Simulation summary

| formula | space group | case | method | remark | result |
|---|---|---|---|---|---|
| Pd3In | Pm-3m | -1% uniaxial strain along [001] | LDA | - | D(E) averaged from about 0.2 eV below to about 0.2 eV above E_F 0.806 states/eV per atom; mean magnitude of the group velocity on the Fermi surface 3.611 10⁵ m/s; energy difference ΔE with respect to the unstrained lattice 0.287 meV/atom; uniaxial tensile stress (negative in compression) -0.612 GPa |
| Ti6AuTe2 | P-62m | - | AM05 | doubtful: the average over energy may be far from the value at the Fermi level itself, and can even change the other way | D(E) averaged from about 0.2 eV below to about 0.2 eV above E_F 0.859 states/eV per atom |
| η-AuSn4 | Ccce | +1.6% biaxial strain in the (001) plane | TM | - | D(E) averaged from about 0.2 eV below to about 0.2 eV above E_F 0.451 states/eV per atom; energy difference ΔE with respect to the unstrained lattice 2.796 meV/atom; mean in-plane normal stress in the tension-positive convention 1.316 GPa |
| Ru2Cu3 | I4/mmm | - | PBEsol | - | D(E) averaged from about 0.2 eV below to about 0.2 eV above E_F 1.083 states/eV per atom; G_H 65.88 GPa; VRH-averaged elastic modulus E 180.1 GPa; C11 295.0 GPa; C12 231.1 GPa; C13 186.4 GPa |
| CrCu5 | Cmmm | on the lattice of CrRh5 | AM05 | - | D(E) averaged from about 0.2 eV below to about 0.2 eV above E_F 0.496 states/eV per atom; spin polarisation near the Fermi level -0.36 %; largest atomic spin magnetic moment 3.419 Bohr magnetons |
| Sr2IrGa | R3m | - | PBEsol | - | D(E) averaged from about 0.2 eV below to about 0.2 eV above E_F 0.720 states/eV per atom; G_H 9.01 GPa; VRH-averaged elastic modulus E 24.44 GPa; C11 71.52 GPa; C12 46.22 GPa; C13 11.37 GPa |
| Y3Pt2Zn | P4/mmm | - | r2SCAN | - | D(E) averaged from about 0.2 eV below to about 0.2 eV above E_F 0.547 states/eV per atom |
| TaCo2As2 | P-3m1 | on the lattice of TaCo2P2 | LDA | - | D(E) averaged from about 0.2 eV below to about 0.2 eV above E_F 0.513 states/eV per atom |
| PtAg3 | Pm-3m | -1% biaxial strain in the (111) plane | LDA (VWN) | - | D(E) averaged from about 0.2 eV below to about 0.2 eV above E_F 0.328 states/eV per atom; mean magnitude of the group velocity on the Fermi surface 8.535 10⁵ m/s |
| In2AsN | P4/mmm | - | WC | - | D(E) averaged from about 0.2 eV below to about 0.2 eV above E_F 0.470 states/eV per atom; mean magnitude of the group velocity on the Fermi surface 5.346 10⁵ m/s |
| Sc2GeSe | R-3m | - | r2SCAN+D3(BJ)+SOC | - | D(E) averaged from about 0.2 eV below to about 0.2 eV above E_F 0.165 states/eV per atom; mean magnitude of the group velocity on the Fermi surface 5.664 10⁵ m/s |
| La2YMg | Pmmm | - | HSE06 | - | D(E) averaged from about 0.2 eV below to about 0.2 eV above E_F 0.814 states/eV per atom; mean magnitude of the group velocity on the Fermi surface 3.584 10⁵ m/s |
| NiCu | Pm-3m | on the lattice of PdCu | HSE06 | - | D(E) averaged from about 0.2 eV below to about 0.2 eV above E_F 0.687 states/eV per atom; spin polarisation near the Fermi level -64.28 %; largest atomic spin magnetic moment 0.975 Bohr magnetons |
| AlRh | I4_1/amd | on the lattice of AlCu | LDA | - | D(E) averaged from about 0.2 eV below to about 0.2 eV above E_F 0.680 states/eV per atom; mean magnitude of the group velocity on the Fermi surface 4.248 10⁵ m/s |
| Ta3Ru | Pm-3n | on the lattice of Mo3Ru | OFR2 | - | D(E) averaged from about 0.2 eV below to about 0.2 eV above E_F 0.581 states/eV per atom |
| GaIn2As2Sb | P3m1 | - | HSE06 | - | D(E) averaged from about 0.2 eV below to about 0.2 eV above E_F 0.038 states/eV per atom |
| V2Co3Ni | Cmmm | at 10 GPa | WC | - | D(E) averaged from about 0.2 eV below to about 0.2 eV above E_F 1.111 states/eV per atom |
| Nb6Cr | C2/m | +1% uniaxial strain along [100], other dimensions held | PBEsol | - | D(E) averaged from about 0.2 eV below to about 0.2 eV above E_F 1.279 states/eV per atom; energy difference ΔE with respect to the unstrained lattice 1.349 meV/atom; uniaxial tensile stress (negative in compression) 2.445 GPa |
| Ba2SrNa | F-43m | - | HSE06 | - | D(E) averaged from about 0.2 eV below to about 0.2 eV above E_F 1.234 states/eV per atom; C11 6.37 GPa; C12 7.55 GPa; C44 4.50 GPa |
| Mo3RuN4 | P-3m1 | - | optB88-vdW | - | D(E) averaged from about 0.2 eV below to about 0.2 eV above E_F 0.665 states/eV per atom |
| Lu2AgSn | Fm-3m | on the lattice of Y2AgSn | r2SCAN-L | - | D(E) averaged from about 0.2 eV below to about 0.2 eV above E_F 0.959 states/eV per atom; mean magnitude of the group velocity on the Fermi surface 3.514 10⁵ m/s |
| FePt2Ni | P4/mmm | +1% biaxial strain in the (001) plane, other dimensions held | HSE06 | - | D(E) averaged from about 0.2 eV below to about 0.2 eV above E_F 0.238 states/eV per atom; spin polarisation near the Fermi level -35.84 %; largest atomic spin magnetic moment 3.767 Bohr magnetons; energy difference ΔE with respect to the unstrained lattice 4.024 meV/atom; mean in-plane normal stress in the tension-positive convention 4.572 GPa |
| TiIrRuSn | I-4m2 | - | HSE06 | - | D(E) averaged from about 0.2 eV below to about 0.2 eV above E_F 0.233 states/eV per atom; mean magnitude of the group velocity on the Fermi surface 7.553 10⁵ m/s |
| PtAl4Sn | P4/mmm | - | optB88-vdW | - | D(E) averaged from about 0.2 eV below to about 0.2 eV above E_F 0.279 states/eV per atom |